First-principles data

1. orthorhombic La1 N2 O1 Ta1 (Pmc2_1): r2SCAN meta-GGA B/G 1.79, P-wave velocity VP 5.87 km/s, transverse speed of sound 3.32 km/s, Debye-averaged speed of sound 3.70 km/s, Debye temperature θD 464 K, theoretical minimum κL 1.2 W/(m K)
2. monoclinic In2 Mg2 Sn1 (C2/c): r2SCAN meta-GGA calculated SOC-corrected band gap 0.00 eV
3. orthorhombic Cr1 O8 V1 W2 (Cmmm): r2SCAN+U valence band effective density of states Nv at 300 K 3e+19 per cm³, splitting between the top valence band and the next same-spin band 0.75 eV, E_VBM − E_VBM(opposite spin) 1.85 eV
4. tetragonal Al4 Pd5 Ta1 (P4/mmm): r2SCAN meta-GGA cell volume per atom 14.6 Å^3/atom
5. rhombohedral Ca3 Cu1 Zn8 (R3m): r2SCAN meta-GGA orbital-resolved DOS at EF for Ca 3d (eV⁻¹ per Ca atom) 0.53, orbital-resolved DOS at EF for Cu 3d (eV⁻¹ per Cu atom) 0.079, orbital-resolved DOS at EF for Zn 3d (eV⁻¹ per Zn atom) 0.008
6. Sc4AsTe3 (I4/mmm): r2SCAN meta-GGA optical reflectivity R at 450 nm 30 %, optical reflectivity R at 550 nm 26 %, optical reflectivity R at 633 nm 20 %, optical reflectivity R at 650 nm 19 %
7. rhombohedral Co1 La6 Pt1 Rh2 (R3): r2SCAN meta-GGA electric field gradient (EFG) Vzz at cobalt nuclei -1.58 ×10²¹ V/m², (Vxx − Vyy)/Vzz at the Co site 0.00, magnitude of e²qQ/h at the Co site 16.0 MHz, frequency of the uppermost Co NQR line 3.44 MHz
8. monoclinic Fe1 Hf1 Si2 Zr1 (C2/m): r2SCAN meta-GGA DOS at the Fermi level 0.46 per eV per atom
9. SrNi2Sn2 (Fddd): r2SCAN meta-GGA ħω_p 3.36 eV, vF,rms 4.03 ×10⁵ m/s, resistivity–mean free path product (ρλ) 18.4 ×10⁻¹⁶ Ω m², lowest free-carrier plasma energy 3.11 eV, maximum plasma frequency 3.63 eV, ρ0λ along the best axis 15.5 ×10⁻¹⁶ Ω m²
10. tetragonal Au5 Mg1 Y4 (P4/mmm): r2SCAN meta-GGA (remark: metallic, and in good metals electrons carry most of the heat) B/G 2.76, P-wave velocity VP 3.63 km/s, transverse speed of sound 1.80 km/s, Debye-averaged speed of sound 2.02 km/s, Debye temperature θD 214 K, theoretical minimum κL 0.51 W/(m K)
11. monoclinic P4 Sn1 (P2_1/c): r2SCAN meta-GGA ΔEf 0.08 eV/atom
12. Rb4ZnSb2 (R-3m): r2SCAN+rVV10 average Bader charge of Rb 0.73 e, average Bader charge of Zn -0.13 e, average Bader charge of Sb -1.40 e
13. monoclinic C4H9CdCl3N2O (P2_1/c): HSE06 hybrid DFT calculated smallest direct band-gap energy Eg,dir 5.56 eV, calculated SOC-corrected band gap 5.43 eV
14. Na2ThPuF8 (I-4m2): r2SCAN+U cell volume per atom 14.9 Å^3/atom
15. orthorhombic Pd1 S2 Sr1 (Cmcm): r2SCAN meta-GGA (remark: elastically unstable) single-crystal elastic constant C44 19.9 GPa, single-crystal elastic constant C55 -8.8 GPa, single-crystal elastic constant C66 27.7 GPa
16. triclinic Br8 Cs1 V2 (P-1): r2SCAN+U+rVV10 ΔEf -1.08 eV/atom
17. CsKTiSe3 (C2/m): r2SCAN+rVV10 average Bader charge of Cs 0.80 e, average Bader charge of K 0.83 e, average Bader charge of Ti 1.67 e, average Bader charge of Se -1.10 e
18. orthorhombic Ni5 P2 Sr1 (Immm): r2SCAN meta-GGA hydrostatic bulk modulus 119 GPa
19. tetragonal Ga2 Mo1 Ni9 (P4/mmm): r2SCAN meta-GGA imaginary dielectric function ε2 (interband only) at 0.5 eV 68, imaginary dielectric function ε2 (interband only) at 0.75 eV 67, imaginary dielectric function ε2 (interband only) at 1 eV 70, imaginary dielectric function ε2 (interband only) at 1.25 eV 68, imaginary dielectric function ε2 (interband only) at 1.5 eV 52, imaginary dielectric function ε2 (interband only) at 2 eV 32
20. Hf6CO (C2/m): r2SCAN meta-GGA imaginary dielectric function ε2 (interband only) at 3 eV 12, imaginary dielectric function ε2 (interband only) at 5 eV 7.7
21. rhombohedral Co15 Ga2 Nd2 (R-3m): r2SCAN meta-GGA ħω_p 3.10 eV, vF,rms 2.71 ×10⁵ m/s, resistivity–mean free path product (ρλ) 18.4 ×10⁻¹⁶ Ω m², lowest free-carrier plasma energy 2.93 eV, maximum plasma frequency 3.41 eV, ρ0λ along the best axis 17.3 ×10⁻¹⁶ Ω m²
22. ScMgPd (P-62m): r2SCAN meta-GGA bulk modulus B0 86 GPa
23. trigonal As2 Ba1 O8 Sn1 (P-3): r2SCAN meta-GGA dE_g/dP 26.4 meV/GPa, calculated band-gap deformation potential dE_g/d ln V -1.24 eV, calculated logarithmic volume derivative of the minimum direct bandgap -0.70 eV, hydrostatic bulk modulus 46.9 GPa
24. monoclinic Br2 Hg3 Se2 (C2/m): r2SCAN + spin-orbit coupling VB spin splitting 0.00 meV, spin-splitting parameter α of the valence band 0.00 eV Å, conduction band spin-splitting energy 0.00 meV, conduction-band spin-splitting constant α 0.00 eV Å